DFT-PBEsol gives the (11-20) MgSnAs2 surface [R3m] (6.4-Å-thick slab) an average distance from each atom to its closest neighbor of 2.555 Å, a distance between the top and bottom atomic planes of the slab of 4.962 Å and a smallest interatomic separation of 2.499 Å.
PBE+D3(BJ) predicts that a two-dimensional crystal of W2S3Se [Pmn21] (2-layer) has an average distance from each atom to its closest neighbor of 2.428 Å, a thickness excluding van der Waals radii of 9.500 Å and a mean layer spacing of 6.191 Å.